At the rev-vdW-DF2 level, the reaction Co(Me-amd)2* → Co(Me-amd)* + Me-amd* on Co(0001) (Me-amd: N,N'-dimethylacetamidinate) shows a Co-N distance in the transition state (breaking bond) of 2.70 Å, a magnitude of the transition state's imaginary frequency (rigid slab) of 108 cm-1, a net Bader charge on the adsorbate in the transition state of -0.78 e and a zero-point correction to the forward barrier of -0.07 eV.